- MgHg3S4 [P-43m]: HSE magnetization M 0.00 Bohr magnetons per atom